isolated Zn adatom on the bare TiC(100) surface by r2SCAN+rVV10 -> shortest distance to an C atom at the transition state of the lowest-barrier hop 2.97 Å, adatom height at the transition state of the easiest hop, relative to the clean surface's outermost atom 2.53 Å, Bader charge at the transition state for the most favourable hop 0.01 e, magnitude of the adatom's Hirshfeld spin moment at the transition state of the lowest-barrier hop 0.00 μ_B
a single V adatom on graphene by r2SCAN+rVV10 -> minimum adatom–C distance in the ground-state adsorption geometry 2.37 Å, height above the topmost atom of the clean surface at the most stable adsorption site 1.89 Å, QTAIM (Bader) charge at the minimum-energy site 0.67 e, adatom spin moment magnitude (Hirshfeld) at the preferred adsorption site 3.78 μ_B